| crystal | system | theory | remark | E_th (thermochemical, 0 K) [eV] |
|---|---|---|---|---|
| gas-phase dissociative electron attachment e⁻ + tBu-dad → (CH3)3CNCHCHN⁻ + tBu | parent molecule: 1,4-di-tert-butyl-1,4-diazabutadiene | ωB97M-V//ωB97X-D3(BJ) | not checked against measurements | 2.16 |
| gas-phase dissociative electron attachment e⁻ + WCp(CO)2(NO) → WCp(CO)(NO)⁻ + CO | - | B2GP-PLYP-D3(BJ)//ωB97X-D3(BJ) | not checked against measurements; spin-contaminated | 1.44 |